First-principles data

With r²SCAN, we obtain for the neutral O vacancy (site 5 of 8) in strontium titanium oxide (SrTi2O5) in C2, No. 5 (48-atom host supercell) a total spin moment per cell of 2 μ_B and a maximum site-projected spin moment of 0.576 μ_B.
With HSEsol, we obtain for the (100) surface of MgAg2SiS4 in I-42m (11.0 Å film) a calculated E_g (direct) of 2.713 eV.
Calculations on neutral antisite P on the As sublattice in Ta5As2P3 in P-6m2, No. 187 (30-atom host supercell) with r²SCAN yield a N(E) within ~0.4 eV of E_F of 0.160 states/eV per atom.
With HSE12s, we obtain for a Lu-for-Ti substitution (11-fold site) in Ti2Sn intermetallic in P63/mmc, No. 194 (dopant: Lu, 25%) a N(E) within ~0.4 eV of E_F of 0.713 states/eV per atom.
Calculations on the (010) facet of iron rhodium sulfide (FeRhS4) in P21/c, No. 14 (d_slab = 11.0 Å) with HSE06 (remark: doubtful) yield a calculated E_g of 0.63 eV.
With GGA-PBEsol, we obtain for the (11-20) surface of RhCoCu2Al6 in P3m1 (8.1 Å film) a surface energy σ of 1.66 J/m^2.
With r2SCAN+rVV10, we obtain for tin indium telluride (SnIn2Te4) in C2/m, No. 12 an a of 7.443 Å, a b lattice parameter of 4.321 Å, a c lattice constant of 14.01 Å, a theoretical density of 6.431 g/cm^3, an average nearest-neighbor distance ⟨d_NN⟩ of 2.976 Å and an average bond length from Sn to its 6 closest atoms of 3.106 Å.
With r2SCAN+D3(BJ), we obtain for the neutral Ge vacancy (site 4 of 4) in barium iridium germanide (Ba3Ir4Ge16) in Fmmm, No. 69 (relative to the pure elements, supercell of 46 atoms) (remark: doubtful: it includes the strain energy of another functional's geometry) a defect formation enthalpy ΔH_f of 1.51 eV.